At the PBEsol level, S at the Σ7 (0001) twist grain boundary in hcp Ru (A = 1.33 nm² per solute) (remark: the same calculation in r2SCAN missed its lab check) shows a ΔE_seg for the most stable segregation site, bulk Ru substitutional reference (negative = attractive) of -1.46 eV.